DFT results

We ran HSE06 on MnIn3Br5 (I4/mcm) and found that its maximum absolute local magnetic moment on Mn (atomic-sphere integration) is 4.42 μB.